First-principles data

Sn$_{2}$CGe (space group No. 25) by PET-OMAD-S (machine-learned potential) → lowest optical phonon at the zone centre (negative if imaginary) 59.88 cm⁻¹